Calculated properties

Crystal & Space group & System & Method & Near-Fermi-level density of states (DOS, window half-width ≈ 0.4 eV) [states/eV per atom] \\
\hline
SrLa2Ag2Al7 & C2/m & neutral vacancy on the Al sublattice (VAl) (6-fold site), supercell size: 36 atoms & HSE12 & 0.361 \\
Sc3O & P6322 & - & HSE & 0.827 \\